Calculated properties

When one Ne atom in organosilicate glass (SiCOH) with CH3/Si = 2/3 (Si₂₇C₁₈O₄₅H₅₄ model) is calculated with transition-state theory on rev-vdW-DF2 on r2SCAN+rVV10 geometries (remark: not checked against measurements; the glass is a bond-switching model; uncertain by an order of magnitude or more; a real film may be far more permeable; in some cells a lower path may be missing, or the top is approximate, as no saddle converged), the decadic logarithm of the gas permeability coefficient in mol/(m s Pa), low-concentration limit, 25 °C, median of 5 model cells is -15.2, the decadic logarithm of the gas permeability coefficient in mol/(m s Pa), low-concentration limit, 200 °C, median of 5 model cells is -14.4 and the decadic logarithm of the gas permeability coefficient in mol/(m s Pa), low-concentration limit, 400 °C, median of 5 model cells is -13.9.
When an isolated neutral Si–Tl atom pair (lowest electronic state found, relative to the separate atoms) is calculated with scalar-relativistic PBE0 (remark: not checked against measurements), the pair interaction energy at an interatomic distance of 0.25 Å is 10547.5 eV, the pair interaction energy at an interatomic distance of 0.3 Å is 6771.2 eV, the pair interaction energy at an interatomic distance of 0.35 Å is 4569.4 eV, the pair interaction energy at an interatomic distance of 0.4 Å is 3190.3 eV, the pair interaction energy at an interatomic distance of 0.45 Å is 2274.1 eV and the pair interaction energy at an interatomic distance of 0.5 Å is 1653.0 eV.
When an unsupported Ø 0.48 nm nanowire with [21̄1̄0] axial orientation, made of MoP [P6̄m2] (4 atoms per repeat, as Mo2P2) is calculated with r2SCAN (remark: another spin state competes), the electronic density of states at the Fermi energy, N(EF) is 0.917 states/(eV atom).
We ran r2SCAN+rVV10 on RuCp2 adsorbed on Si(100)-(2×1), with one Cl on each dimer atom (coverage 0.85 per nm², intact) and found that its shortest nonbonded Ru···Cl distance between adsorbate Ru and surface Cl is 3.92 Å.
When the aqueous cleavage of the Si-Cl bond of Si(OSiH3)2(OH)-Cl (a cluster model of SiO2 with leftover Cl) by water (3 further explicit waters, in pure water, an alternative to the lowest path found, direct path with no adduct) is calculated with LC-ωPBE-D3(BJ)/SMD//B3LYP-D4 (remark: this method missed its lab check), the activation free energy at 25 °C (largest rise from the reactants or any earlier minimum) is 50.8 kJ mol⁻¹.
When Si migration by the vacancy mechanism in Mo [Im-3m] (on Mo's site, paired with a vacancy of Mo) is calculated with r2SCAN, the Bader charge of Si in the lowest-energy configuration is -0.55 e, the magnetic moment of Si in the lowest-energy state is 0.0 Bohr magnetons, the ground-state relaxation volume is -9.2 Å^3 and the shortest Si-Mo distance in the lowest-energy state is 2.70 Å.
When a (001)-oriented VAl₃ surface [I4/mmm] (D022 structure, 16.5 Å slab, relaxed in the 1×1 cell, cut between atomic planes 2.06 Å apart, with Al outermost on one side and V and Al on the other) is calculated with r2SCAN (remark: r2SCAN probably overstates the clean faces' magnetism), the work function (on the side cut with Al outermost) is 4.2 eV and the work function (on the side cut with V and Al outermost) is 4.4 eV.
When gaseous P(OMe) (name: methoxophosphorus) is calculated with binary-encounter-Bethe (BEB) theory on Hartree-Fock orbitals with an ωB97M-V threshold (remark: not checked against measurements), the electron-impact ionisation rate coefficient for Maxwellian electrons at kT = 2 eV is 3.5e-16 m³/s, the electron-impact ionisation rate coefficient for Maxwellian electrons at kT = 3 eV is 2.2e-15 m³/s, the electron-impact ionisation rate coefficient for Maxwellian electrons at kT = 5 eV is 1.2e-14 m³/s and the electron-impact ionisation rate coefficient for Maxwellian electrons at kT = 10 eV is 5.5e-14 m³/s.
We ran r2SCAN+rVV10//rev-vdW-DF2 on the cyclo[CH₂CH₂CH₂CHCH] surface species on ruthenium (0001) (remark: the same calculation in rev-vdW-DF2 missed its lab check on binding energies) and found that its harmonic ΔG_ads at 200 °C, 10 Pa is -0.56 eV, its harmonic ΔG_ads at 300 °C, 10 Pa is -0.28 eV and its harmonic ΔG_ads at 400 °C, 10 Pa is -0.01 eV.
When a single O adatom on W(110) is calculated with RPBE (remark: the same calculation in r2SCAN+rVV10 missed its lab check on barriers), the lowest-barrier direction's hop activation energy is 0.437 eV.
When the gas-phase dissociative electron attachment e⁻ + GaH(OEt) → Ga(OEt) + H⁻ is calculated with ωB97M-V//ωB97X-D3(BJ) (remark: not checked against measurements), the thermodynamic threshold energy at 0 K is 0.24 eV.
When the initial uptake of MoF6 with no inhibitor on TiN(111), with a full layer of O in the places of the next N, and H on one O in three versus amorphous Si3N4 with 4.3 NH2 and 4.3 NH per nm² (precursor at 10 Pa) is calculated with transition-state theory on rev-vdW-DF2//r2SCAN+rVV10 (no better than guessing on published processes) (remark: this method missed its lab check on sticking probabilities; first steps on ideal surfaces, not a film's selectivity; one patch of a glass that a learned potential made; the slab has a lower form; this approach missed its lab check on selectivity), the decimal log of the ratio of uptake rates on oxidized TiN and on Si₃N₄ at 250 °C is 1.5, the decimal log of the ratio of uptake rates on oxidized TiN and on Si₃N₄ at 400 °C is 1.4 and the decimal log of the ratio of uptake rates on oxidized TiN and on Si₃N₄ at 550 °C is 1.2.
We ran r2SCAN+rVV10 on a self-supporting (001)-cut sheet of tetragonal anatase (I41/amd) TiO₂ made up of 4 layers of cations (bare) (remark: not checked against measurements) and found that its surface energy per unit area (mean of both faces) is 1.4 J/m2 and its absolute vacuum-level difference between the two surfaces is 0.00 eV.
When CF₄ adsorbed on the clean Si-Co-Si-terminated CoSi₂(111) surface (coverage 0.91 per nm², intact) is calculated with r2SCAN+rVV10, the shortest nonbonded F···Si distance between adsorbate F and surface Si is 3.67 Å and the largest change in C-F bond length on adsorption is -0.001 Å.
We ran PBE0-D3(BJ)//ωB97X-D3(BJ) on the gas-phase dissociation Hf(CF3)(OMe)3 → Hf(OMe)3 + CF3 (remark: not checked against measurements) and found that its BDE(0 K) is 3.33 eV.
When the reaction O-[C6H11]* + MoCl5 → O-MoCl4* + [C6H11]Cl at a full inhibitor layer of 3-hexyne (bound by hexyne + H* → C6H11*; 2.7 per nm²) on amorphous MoO3 with 4.1 OH per nm² (a model of molybdenum's native oxide) (1.46 nm² cell, gas at 10 Pa) is calculated with transition-state theory on HSE06-D3(BJ)//r2SCAN+rVV10 (remark: not checked against measurements; a structure isn't fully relaxed; from a constrained structure, not a true saddle; one patch of a glass that a learned potential made; with estimated vibrations), the log10 of the net rate per site in s⁻¹ at 250 °C, ignoring competing reactions is -22.4, the log10 of the net rate per site in s⁻¹ at 400 °C, ignoring competing reactions is -17.7 and the log10 of the net rate per site in s⁻¹ at 550 °C, ignoring competing reactions is -14.7.
When a Zn atom (bonded to 3 O at 1.88 to 2.00 Å) in low-density amorphous structure of InGaZnO₄ at 5.53 grams per cubic centimetre (defect-free, quenched sample 5) is calculated with HSE06 on r2SCAN geometries (remark: such values missed their lab check; a learned potential made the glass), the C_Q(⁶⁷Zn) is 49.0 MHz.
When an isolated neutral Br–Sb atom pair (lowest electronic state found, relative to the separate atoms) is calculated with scalar-relativistic MP2 (remark: not checked against measurements), the pair interaction energy at an interatomic distance of 1 Å is 212.9 eV, the pair interaction energy at an interatomic distance of 1.1 Å is 139.2 eV, the pair interaction energy at an interatomic distance of 1.2 Å is 92.90 eV, the pair interaction energy at an interatomic distance of 1.3 Å is 62.43 eV, the pair interaction energy at an interatomic distance of 1.4 Å is 41.66 eV and the pair interaction energy at an interatomic distance of 1.5 Å is 27.28 eV.
When the reaction O-H* + HBpin → O-B(pin)* + H2 (HBpin = pinacolborane) on amorphous SiO₂ with 4.1×10¹⁴ OH/cm² (1.45 nm² cell, gas at 10 Pa) is calculated with transition-state theory on ωB97M-V//r2SCAN+rVV10 (remark: r2SCAN+rVV10 missed its lab check on sticking probabilities; one patch of a glass that a learned potential made; the slab has a lower form), the Arrhenius activation energy at 250 °C, relative to the adsorbed state is 1.36 eV, the log10 of the rate constant from the adsorbed state in s⁻¹ at 250 °C is -1.9, the decadic logarithm of the reverse reaction rate constant, k in s⁻¹, at 250 °C is -4.5 and the log10 of the reactive uptake coefficient at 250 °C is -10.2.
We ran ωB97X-D3(BJ) on the reactant complex of the gas-phase protolysis MoO2I2 + HCOOH → MoO2(HCOO)I + HI (singlet) and found that its S_rel (298 K, 1 bar, separated reactants as zero) is -167.2 J/(mol K) and its total Hirshfeld charge of the reactant 1 fragment is -0.09 e.
When tetragonal (P42/nmc) ZrO2 with In on 6.25% of the cation sites and Nb on 6.25% of the cation sites (stress-free, one quasi-random Zr28In2Nb2O64 cell) is calculated with HSE06 on r2SCAN+rVV10 geometries (remark: not checked against measurements), the energy of the highest filled state with respect to the polar Pca2_1 phase's, with the anions as the alignment reference is -0.16 eV and the lowest unoccupied level relative to that of the polar Pca21 phase, aligned at the anions is -0.02 eV.
We ran RPBE//r2SCAN+rVV10 on the etch step *AlH + *H → AlH2(g) (the Al is an adatom, and takes H from the terrace) on Al(111) with 0.9 H per nm² on its terrace (1.10 nm² cell) (remark: not checked against measurements; the open-shell product is less sure) and found that its reaction energy of the product desorption step is 1.97 eV.
When the reaction SiHCl* → SiCl* + H* on Si-terminated HfSi(210) (axes b < c < a) is calculated with rev-vdW-DF2, the transition-state Si–H bond length for the bond being broken is 2.13 Å, the absolute value of the transition-state imaginary frequency, frozen slab is 775 cm^-1, the net Bader charge on the adsorbate in the activated complex is -0.79 e and the zero-point energy correction to the forward activation energy is -0.08 eV.
We ran scalar-relativistic LDA on an isolated neutral Li–Y atom pair (lowest electronic state found, classical scattering by the repulsive part of the potential, by centre-of-mass energy) (remark: not checked against measurements) and found that its transport cross-section σtr at E = 100 eV is 2.07 Å², its transport cross-section σtr at E = 300 eV is 1.03 Å², its transport cross-section σtr at E = 1000 eV is 0.427 Å² and its transport cross-section σtr at E = 3000 eV is 0.156 Å².